DFT results

## surface reaction HCl(ads) + O(ads) → OH(ads) + Cl(ads) on Ru(0001) bearing 9.8 preadsorbed O per nm², 1.02 nm² cell
harmonic transition-state theory on optB88-vdW//rev-vdW-DF2 results
remark: the same calculation in rev-vdW-DF2 missed its lab check on clean surfaces' barriers
log10 of the forward rate constant in s⁻¹ at 200 °C, per site at unit coverages: 12.0
log10 of the forward rate constant in s⁻¹ at 300 °C, per site at unit coverages: 12.1
log10 of the forward rate constant in s⁻¹ at 400 °C, per site at unit coverages: 12.3
base-10 logarithm of the per-site reverse rate constant in s⁻¹ at 300 °C and unit coverages: 7.2